DFT results

At the r²SCAN level, Zr on Hf's site in HfO2 [Pca21] shows a nearest-neighbor Zr-O distance (charge state -4) of 2.09 Å and a displacement of Zr from the lattice site in charge state -4 of 0.46 Å.